Crystal & Space group & Case & Functional & Remark & Result \\
\hline
ScMnGe(100) surface & P4/nmm, no. 129 & 9.5 Å slab & HSE03 & - & net magnetic moment μ 1.04 μB/atom \\
IrPtSi(110) surface & F$\bar{4}$3m, no. 216 & 8.0 Å slab & vdW-DF & - & calculated band gap 0.00 eV \\
EuAu$_{2}$Ge$_{2}$(100) surface & I4/mmm, no. 139 & 8.8 Å slab & HISS & doubtful: it includes the strain energy of another functional's geometry & surface energy γ 0.90 J/m2 \\
MgZn$_{2}$SSe$_{2}$(11$\bar{2}$0) surface & P3m1, no. 156 & 8.0 Å slab & DFT-PBEsol & - & E$_{vac}$ − E$_{CBM}$ 3.66 eV \\
Pt4Ni3Sn & I4/mmm & (100) surface, 9.7 Å film & DFT (r2SCAN) & - & net magnetic moment μ 0.42 μB/atom \\
B2 CoGa & Pm$\bar{3}$m, no. 221 & $\mathrm{Ta_{Ga}}$ center, site fraction 1/16 & DFT (r2SCAN) & - & cell length a 2.868 Å; mean dopant-site bond length (CN = 8) 2.502 Å \\
Ag$_{2}$Ga$_{2}$SSe$_{3}$(100) surface & C2, no. 5 & 10.9 Å slab & GAM & - & E$_{vac}$ − E$_{VBM}$ 5.97 eV \\
AuCu3-type YTl3 & Pm-3m & - & DFT-PBEsol & - & ΔE$_{f}$ -0.32 eV/atom \\
Pd$_{2}$AsTe(010) surface & P2$_{1}$/c, no. 14 & 12.9 Å slab & hybrid DFT (HSE06) & - & mean density of states in a window of roughly ±0.2 eV centred on E$_{F}$ 0.353 states/eV per atom \\
SnGe$_{2}$SiSe$_{8}$ & P2, no. 3 & - & DFT (r2SCAN) & - & average volume per atom 28.9 Å3/atom \\
Fe$_{3}$InPb$_{2}$ & Cmmm, no. 65 & - & DFT (r2SCAN) & - & longitudinal sound velocity v$_{l}$ (polycrystalline) 3.629 km/s; polycrystalline transverse sound velocity 2.030 km/s; Debye temperature derived from elastic moduli 248.0 K \\
dimanganese boride(010) surface & Fddd, no. 70 & 5.3 Å slab & PBEsol+DMFT & - & largest long-lived d-shell local moment in the paramagnetic state 3.483 μ_B; largest instantaneous d-shell magnetic moment 3.659 μ_B \\
Ba2LaRuO6 & P-1 & Cs substituting for Ba, 1 in 6 & DFT-PBEsol & not the ground state & total spin magnetic moment of the cell 8 μ_B; maximum local spin moment 1.483 μ_B \\
CaTaN$_{2}$ & R$\bar{3}$m, no. 166 & - & PET-MAD-S 1.6 (machine-learned potential) & without LO-TO splitting & maximum zone-center phonon frequency (no LO-TO splitting) 653 cm⁻¹ \\
Ta$_{2}$Pd$_{9}$Au & P4/mmm, no. 123 & $\mathrm{Au_{Ta}}^{×}$ center, 24 atoms/cell & DFT (r2SCAN) & - & mean outward displacement of first-shell atoms from the defect site 0.037 Å; maximum host-atom displacement 0.100 Å \\
SrCaGe & P4/nmm, no. 129 & - & DFT (r2SCAN) & - & bulk modulus B 34 GPa \\
Cd$_{2}$Hg$_{3}$STe$_{4}$ & Cm, no. 8 & - & DFT (r2SCAN) & - & average volume per atom 33.3 Å3/atom \\
NbAu2 & P6/mmm & Pd substituting for Au, 1 in 18 & PBEsol+DMFT & - & largest long-lived d-shell local moment in the paramagnetic state 0.117 μ_B; largest instantaneous d-shell magnetic moment 1.777 μ_B \\
LaSc$_{2}$Rh$_{9}$ & C2/m, no. 12 & - & PET-OMAD-S (machine-learned potential) & doubtful: the cell is unstable against strain in DFT & G$_{H}$ 47.67 GPa; modulus of elasticity (Hill average) 131.7 GPa; Poisson's ratio (Voigt–Reuss–Hill average) 0.381; longitudinal sound velocity v$_{l}$ (polycrystalline) 5.043 km/s; polycrystalline transverse sound velocity 2.212 km/s; Debye temperature derived from elastic moduli 292.6 K \\
Ca$_{2}$LaAl$_{9}$ & R$\bar{3}$m, no. 166 & $\mathrm{Hf_{Ca}}$ center, site fraction 1/8 & DFT-PBEsol & - & substitution energy E$_{sub}$ 0.49 eV \\
Na$_{3}$NbS$_{2}$Se$_{2}$ & Fmm2, no. 42 & $\mathrm{Bi_{Se}}$ center, site fraction 1/8 & hybrid DFT (HSE06) & - & calculated HOMO-LUMO gap 0.758 eV; total spin magnetic moment of the cell 1 μ_B; maximum local spin moment 0.364 μ_B \\
pilsenite (Bi$_{4}$Te$_{3}$) & R$\bar{3}$m, no. 166 & (11$\bar{2}$0)-oriented surface, 11.2 Å slab & DFT-PBEsol & - & mean nearest-neighbor separation 3.008 Å; distance between the top and bottom atomic planes of the slab 8.777 Å; shortest interatomic distance 2.938 Å \\
SrSc$_{2}$In$_{3}$(101) surface & P4/mmm, no. 123 & 13.8 Å slab & hybrid DFT (HSE06) & - & calculated band gap 0.00 eV \\
HgZnSe$_{2}$ & Pmn2$_{1}$, no. 31 & $\mathrm{v_{Se}}^{×}$ center (next to 3 Hg and 1 Zn), 32-atom host supercell, chemical potentials taken from the elemental phases & PET-MAD-S 1.6+D3(BJ) (machine-learned potential) & - & energy of formation 1.64 eV \\